Simulation summary

When the step along [3-31] on the (110) surface of MoSi2 (C11b structure, unreconstructed, one layer high) is calculated with DFT (PBEsol) (remark: the same calculation in r2SCAN+rVV10 missed its lab check), the step formation energy β per unit length extrapolated to infinite terrace width from 3.4–10.2 Å wide terraces is 141.7 meV/Å.